{"compound": "CH3CH2CH2(ads) → CH3CHCH2(ads) + H(ads) on Si-terminated Mo3Si(110)", "method": "harmonic transition-state theory on RPBE//rev-vdW-DF2", "log10 of the forward rate coefficient in s⁻¹ at 200 °C": 0.9, "log10 of the forward rate coefficient in s⁻¹ at 300 °C": 2.9, "log10 of the forward rate coefficient in s⁻¹ at 400 °C": 4.4, "log10 of the reverse rate constant in s⁻¹ at 300 °C, per site at unit coverages": 11.0}
{"compound": "SiCl2I2* ⟶ SiClI2* + Cl* at the Si-terminated (011) facet of PtSi (lattice constants b < a < c)", "method": "harmonic transition-state theory on r²SCAN+rVV10//rev-vdW-DF2", "remark": "the same calculation in rev-vdW-DF2 missed its lab check on barriers; a pose with a barely broken bond is lower; further bonds break past the saddle", "log10 of the forward rate coefficient in s⁻¹ at 200 °C": 9.3, "log10 of the forward rate coefficient in s⁻¹ at 300 °C": 10.0, "log10 of the forward rate coefficient in s⁻¹ at 400 °C": 10.4}
{"compound": "CH3CH2CH2C(ads) → CH3CH2CHC(ads) + H(ads) on Si-terminated NbSi2(10-12)", "method": "harmonic transition-state theory on optB88-vdW//rev-vdW-DF2", "remark": "the same calculation in rev-vdW-DF2 missed its lab check on barriers", "log10 of the forward rate coefficient in s⁻¹ at 200 °C": 5.0, "log10 of the forward rate coefficient in s⁻¹ at 300 °C": 6.3, "log10 of the forward rate coefficient in s⁻¹ at 400 °C": 7.3, "log10 of the reverse rate constant in s⁻¹ at 300 °C, per site at unit coverages": 5.6}
{"compound": "the reaction CH2NH2* → CH2NH* + H* on W(110)", "method": "harmonic transition-state theory on optB88-vdW//rev-vdW-DF2", "remark": "the same calculation in rev-vdW-DF2 missed its lab check on barriers", "log10 of the forward rate coefficient in s⁻¹ at 200 °C": 3.7, "log10 of the forward rate coefficient in s⁻¹ at 300 °C": 5.4, "log10 of the forward rate coefficient in s⁻¹ at 400 °C": 6.5, "log10 of the reverse rate constant in s⁻¹ at 300 °C, per site at unit coverages": -3.3}
{"compound": "reaction Ru(EtCp)2* → Ru(EtCp)* + (EtCp)* on Ru(0001) precovered with 7.5 O per nm²", "system": "slab cell with a surface area of 1.59 nm²", "method": "harmonic transition-state theory on rev-vdW-DF2", "remark": "this method missed its lab check on clean surfaces' barriers; DFT didn't follow the whole path; may be too fast, as any rise to the separated fragments isn't counted", "log10 of the forward rate coefficient in s⁻¹ at 200 °C": -5.4, "log10 of the forward rate coefficient in s⁻¹ at 300 °C": -2.2, "log10 of the forward rate coefficient in s⁻¹ at 400 °C": 0.1, "common logarithm of the reaction probability per surface collision from the gas phase at 300 °C, layer blocking not included": -8.9}
{"compound": "the reaction SiH2I2* → SiH2I* + I* on Ni/Si-terminated NiSi(111) precovered with 2.6 Si per nm²", "system": "1.16 nm² cell", "method": "harmonic transition-state theory on optB88-vdW//rev-vdW-DF2", "remark": "the same calculation in rev-vdW-DF2 missed its lab check on clean surfaces' barriers", "log10 of the forward rate coefficient in s⁻¹ at 200 °C": 7.5, "log10 of the forward rate coefficient in s⁻¹ at 300 °C": 8.3, "log10 of the forward rate coefficient in s⁻¹ at 400 °C": 8.9, "log10 of the reverse rate constant in s⁻¹ at 300 °C, per site at unit coverages": 0.7, "log10 of the reaction probability per incident gas molecule at 300 °C": -2.5}
{"compound": "reaction Zn(N(CH3)2)(C2H5)* → Zn(C2H5)* + N(CH3)2* on Mo(110)", "method": "harmonic transition-state theory on optB88-vdW//rev-vdW-DF2", "remark": "the same calculation in rev-vdW-DF2 missed its lab check on barriers; only an estimate, as no saddle converged", "log10 of the forward rate coefficient in s⁻¹ at 200 °C": 10.3, "log10 of the forward rate coefficient in s⁻¹ at 300 °C": 10.6, "log10 of the forward rate coefficient in s⁻¹ at 400 °C": 10.8, "log10 of the reverse rate constant in s⁻¹ at 300 °C, per site at unit coverages": 7.0, "log10 of the reaction probability per incident gas molecule at 300 °C": 0.0}
{"compound": "reaction AlH(hfac)* → Al(hfac)* + H* on Ir(111)", "system": "hfac: hexafluoroacetylacetonate", "method": "harmonic transition-state theory on r²SCAN+rVV10//rev-vdW-DF2", "remark": "the same calculation in rev-vdW-DF2 missed its lab check on barriers; a bond is so stretched that an adsorbate may be little more than its pieces; the barrier may be far too high, as the path may not begin at the reactant's lowest pose", "log10 of the forward rate coefficient in s⁻¹ at 200 °C": 8.7, "log10 of the forward rate coefficient in s⁻¹ at 300 °C": 9.3, "log10 of the forward rate coefficient in s⁻¹ at 400 °C": 9.8}